Simulation summary

WHf15O32 (No. 1), (-2 1 1)-oriented surface; r²SCAN; surface energy 1.59 J m⁻²
IrZrSb (No. 216), (1 1 0)-oriented surface; r²SCAN; surface energy 1.76 J m⁻²
K2Mo3Te4 (Pm-3m), (211) surface; r²SCAN; surface energy 0.20 J m⁻²
PaO4B (No. 12), (1 0 0)-oriented surface; r2SCAN+rVV10; surface energy 0.35 J m⁻²
ZnCuLiTe2 (No. 160), (0001)-oriented surface; r²SCAN (remark: may be polar); surface energy 0.30 J m⁻²
Ga2MgLuSrS6F (No. 149), (2-1-11)-oriented surface; r2SCAN+rVV10; surface energy 0.65 J m⁻²
WHf2C3 (No. 194), (20-21)-oriented surface; r²SCAN (remark: perhaps lowered by a distortion); surface energy 2.88 J m⁻²
Mo3ScN6 (No. 182), (10-12)-oriented surface; r²SCAN; surface energy 0.95 J m⁻²